{"compound": "La₂CoZnN", "space_group": "P4/mmm", "method": "r2SCAN", "volume [Å³ per atom]": 20.4}
{"compound": "Ti3Au2", "space_group": "I4/mmm", "method": "r2SCAN", "volume [Å³ per atom]": 17.2}
{"compound": "Rb₂CaVF₆", "space_group": "Fm-3m", "method": "r2SCAN+U", "volume [Å³ per atom]": 16.0}
{"compound": "MnVO₄", "space_group": "Pc", "method": "r2SCAN+U", "volume [Å³ per atom]": 10.1}
{"compound": "FeCo₂Ga₃", "space_group": "P4/mmm", "method": "r2SCAN", "volume [Å³ per atom]": 12.0}
{"compound": "LiCu₂PSe₄", "space_group": "I-42m", "method": "r2SCAN", "volume [Å³ per atom]": 21.2}
{"compound": "CaNiAs2", "space_group": "Cmcm", "method": "r2SCAN", "volume [Å³ per atom]": 18.7}
{"compound": "NpHfS₄", "space_group": "C2/m", "method": "r2SCAN+rVV10", "volume [Å³ per atom]": 24.9}
{"compound": "DyPaSe₄", "space_group": "C2/m", "method": "r2SCAN+rVV10", "volume [Å³ per atom]": 30.0}
{"compound": "CsPaSb₂", "space_group": "R-3m", "method": "r2SCAN+rVV10", "volume [Å³ per atom]": 39.3}
{"compound": "Rb₂NaMnI₆", "space_group": "R-3m", "method": "r2SCAN+U+rVV10", "volume [Å³ per atom]": 40.0}
{"compound": "Pd₂CuAl₃", "space_group": "P4/mmm", "method": "r2SCAN", "volume [Å³ per atom]": 13.8}
{"compound": "In₁₅Bi₄Sb", "space_group": "P4/mmm", "method": "r2SCAN+rVV10", "volume [Å³ per atom]": 27.4}
{"compound": "CaCrNpO₆", "space_group": "C2/c", "method": "r2SCAN", "volume [Å³ per atom]": 13.3}
{"compound": "FeAsSe", "space_group": "Pmn2₁", "method": "r2SCAN", "volume [Å³ per atom]": 16.3}
{"compound": "Mg₅Al₉", "space_group": "R-3m", "method": "r2SCAN", "volume [Å³ per atom]": 19.0}
{"compound": "La4Ga2Si5", "space_group": "P2/m", "method": "r2SCAN", "volume [Å³ per atom]": 23.5}
{"compound": "BaMg10Zn2", "space_group": "Fmmm", "method": "r2SCAN", "volume [Å³ per atom]": 23.4}
{"compound": "CrCo₃Ir₁₂", "space_group": "P4/mmm", "method": "r2SCAN", "volume [Å³ per atom]": 13.6}
{"compound": "Zr₄NbAl₃", "space_group": "I4/mcm", "method": "r2SCAN", "volume [Å³ per atom]": 19.9}
{"compound": "KLiWO₄", "space_group": "Cc", "method": "r2SCAN", "volume [Å³ per atom]": 17.0}
{"compound": "NiRh₃Ir₁₂", "space_group": "P4/mmm", "method": "r2SCAN", "volume [Å³ per atom]": 13.9}
{"compound": "Ag2CuZnF6", "space_group": "P21/c", "method": "r2SCAN+U", "volume [Å³ per atom]": 12.4}
{"compound": "Bi₃AsSe₂", "space_group": "C2/c", "method": "r2SCAN+rVV10", "volume [Å³ per atom]": 27.3}
{"compound": "HPOF2", "space_group": "Pbca", "method": "r2SCAN+rVV10", "volume [Å³ per atom]": 12.8}
{"compound": "CaMgNi", "space_group": "P-62m", "method": "r2SCAN", "volume [Å³ per atom]": 20.9}
{"compound": "MgRu₂P₂", "space_group": "I4/mmm", "method": "r2SCAN", "volume [Å³ per atom]": 14.8}
{"compound": "Tm₅V₂O₁₂", "space_group": "C2/m", "method": "r2SCAN+U", "volume [Å³ per atom]": 12.1}
{"compound": "BaPtAuSb2", "space_group": "P21/m", "method": "r2SCAN+rVV10", "volume [Å³ per atom]": 25.2}
{"compound": "KLiSeCl₆", "space_group": "P312", "method": "r2SCAN+rVV10", "volume [Å³ per atom]": 26.7}
{"compound": "NaHAt", "space_group": "P-1", "method": "r2SCAN+rVV10", "volume [Å³ per atom]": 29.6}
{"compound": "Sc6NiSi2", "space_group": "P-62m", "method": "r2SCAN", "volume [Å³ per atom]": 19.8}